Calculated properties

Crystal  Space group  Case  Theory  Remark  Result
amorphous Ga-Zn oxide (Ga:Zn = 5:1)  -  Ga atom (bonded to 5 O at 1.81 to 2.13 Å), defect-free, quenched sample 4  HSE06 on r2SCAN geometries  such values missed their lab check; a learned potential made the glass  quadrupole coupling C_Q of ⁷¹Ga 20.5 MHz
cubic TiN  Fm-3m  freestanding [110]-oriented nanowire, 1.58 nm in diameter,, 62 atoms per unit cell, composition Ti31N31  RPBE on rescaled r2SCAN geometries  -  density of states at the Fermi level 0.346 states/(eV atom)
trigonal Al3Ni2  P-3m1  vacancy-mediated migration of Mn, substitutional on the Al site, paired with an Al vacancy, chemical potentials limited by the elemental phases or spontaneous vacancy formation, competing compounds neglected  optB86b-vdW on r2SCAN geometries  the same calculation in r2SCAN missed its lab check; an upper bound; diffusion in real samples may be far faster  activation energy of diffusion with equilibrium vacancies (Ni-rich) 2.59 eV; activation energy of diffusion with equilibrium vacancies (Al-rich) 3.62 eV
P-doped β-Ga2O3 (C2/m, 4.17% of Ga sites substituted, 1.6×10²¹ cm⁻³)  -  periodic neutral impurity centers of C_1h symmetry, 4 O in the first coordination shell, pristine r2SCAN lattice vectors, non-SOC calculation  LAK on r2SCAN geometries  not checked against measurements  calculated band gap of the undoped host 3.243 eV